Simulation summary

r2SCAN+D3(BJ) run on Hf2SnPtSe8 (P2/m) finished: shortest Se–neighbor distance in the first coordination shell = 2.542 angstrom, longest Se–neighbour distance in the first coordination sphere = 2.710 angstrom
r²SCAN run on AlBAsSb (R3m), under 8 GPa finished: ρ_calc = 5.530 g cm⁻³, average nearest-neighbor distance = 2.186 angstrom, shortest Sb–neighbor distance in the first coordination shell = 2.298 angstrom, longest Sb–neighbour distance in the first coordination sphere = 3.057 angstrom, volume change = -17.23 %
HSE run on Sc4InAl (P-6m2), +3% shear strain between [0001] and [1-100] finished: density of electronic states g(E) within roughly 0.2 eV on either side of the Fermi level = 0.966 states/eV per atom, strain energy = 3.256 meV atom⁻¹, τ = 1.546 GPa
PBEsol+SOC run on Mg2Si2P2SbAs (P1) finished: m_e* = 0.28 m_e
r2SCAN+D3(BJ)-ATM run on Al4CO4 (Cmc21), (001) in-plane biaxial strain of +1% finished: static ε_r = 6.0
GGA-PBEsol run on YCo2NiB (P4/mmm) finished: density of electronic states g(E) within roughly 0.2 eV on either side of the Fermi level = 0.163 states/eV per atom, shear modulus (VRH average) = 81.09 GPa, VRH-averaged elastic modulus E = 211.6 GPa, C11 = 351.8 GPa, C12 = 105.8 GPa, C13 = 88.51 GPa
LDA run on Ti3Au (P4/mmm) finished: density of electronic states g(E) within roughly 0.2 eV on either side of the Fermi level = 0.955 states/eV per atom, Fermi velocity averaged over the Fermi surface = 2.201 10⁵ m/s
r²SCAN run on In3Ga2Al2As7 (R3m) finished: volume = 25.2 Å³/atom
GGA-PBEsol run on YScAsTe (R3m) (remark: without LO-TO splitting) finished: highest phonon wavenumber at q = 0 (without LO–TO splitting) = 247 cm⁻¹
GGA-PBEsol run on Cd4SSe3 (Pmn21), at 3 GPa finished: lowest optical phonon frequency at Γ (imaginary shown as negative) = 26.45 cm⁻¹
GGA-PBEsol run on ordered Ga0.4Al0.6N (I4/mmm), under 4 GPa finished: lowest optical phonon frequency at Γ (imaginary shown as negative) = 146.5 cm⁻¹, mean phonon thermal conductivity κ_ph at a temperature of 300 K = 27.43 W/m-K, lattice thermal conductivity perpendicular to the c axis at room temperature = 30.16 W/m-K, directionally averaged lattice thermal conductivity at room temperature without isotope scattering = 27.61 W/m-K
GGA-PBEsol run on Rb2Pt3Te4 (Fmmm) finished: hole effective mass (harmonic mean over directions) = 0.366 m_e, shear modulus (VRH average) = 6.91 GPa, VRH-averaged elastic modulus E = 18.51 GPa, isotropic Poisson ratio (VRH) = 0.338, longitudinal sound velocity v_l (polycrystalline) = 1.938 km s⁻¹
HSEsol run on ScAgZrS4 (Imma) finished: computed direct band gap = 1.323 eV
SevenNet-0 (machine-learned potential) run on PdIrGe (P4/nmm) finished: ΔE_f = -0.37 eV atom⁻¹
r²SCAN run on Ta3Ru4Cu (Pmmm) finished: ΔE_f = -0.35 eV atom⁻¹
LDA run on GaP (P63/mmc) finished: computed band gap = 0.00 eV [measured: GaP (F-43m): band gap = 2.25 eV (p-type)]